Calculated properties

Calculations on interstitial Ar in CoAl in Pm-3m (most stable site, Ar next to 2 Co and 4 Al) with r²SCAN (remark: run without spin, though r2SCAN would give the crystal moments) yield a shortest Ar-Co distance of 1.98 Å, a shortest Ar-Al distance of 2.12 Å and a distance of Ar from the nearest ideal Co site of 1.52 Å.